Calculated properties

According to SCAN, CuY₂Lu in P4/mmm, tetragonal has a density of states within about 0.2 eV of the Fermi level of 1.476 states/eV per atom and a mean Fermi velocity of 2.496 10⁵ m/s. At the PBEsol level, In₂VF₄ in I4/mmm, tetragonal shows an elastic constant C44 of -2.06 GPa and a largest spin moment on one atom of 1.531 μB. According to r2SCAN, Cd₃Mg₃Se₅Te in P3m1, trigonal has a volume of 29 Å³/atom. According to vdW-DF, PoSe2 in C2/m has a volume of 34 Å³/atom. At the HSE06 level, Cu₂Rh₄Zr₅Hf in I4mm, tetragonal (+1.5% biaxial strain in the (110) plane) shows a computed band gap of 0.0 eV. At the GFN1-xTB (tight binding) level, InAl3As4 in I4/mmm shows a volume of 17 Å³/atom. According to HSE06, Cs2AuCuSe2 in C2/m has a computed smallest direct gap of 2.453 eV. According to HSE06, Zn₂Hg₂CdS₅ in I4̄m2, tetragonal has a volume of 23 Å³/atom. At the rMS-RPBEl level, Zr₃Te₂Se in R32, rhombohedral shows a formation energy of -1.1 eV/atom. According to r2SCAN, Fe₂C in I4/mcm, tetragonal (on the lattice of Fe2B) has a magnetic moment of 1.7 μB/atom. Experiment gives unstrained Fe2C (χ, C2/c) a saturation moment per atom of 1.17 μB. According to MACE-MPA-0+D3(BJ) (machine-learned potential), BiAsSe₃ in R3m, rhombohedral has a lowest optical phonon at the zone centre (negative if imaginary) of 54.10 cm⁻¹. According to PET-OMat-S (machine-learned potential), MoP in P6₃/mmc, hexagonal has a lowest optical phonon at the zone centre (negative if imaginary) of 117.0 cm⁻¹.